Computed values

Cr4O3F9 in P1 | HSE06 | calculated minimum direct energy gap 1.90 eV